| Crystal | Space group | Method | Remark | Enthalpy of formation [eV/atom] |
|---|---|---|---|---|
| Na3Bi3ZrS8 | R-3m | MACE-MPA-0 (machine-learned potential) | - | -0.91 |
| Ra2LaOsO6 | Fm-3m | DFT (PBEsol) | not the ground state | -2.43 |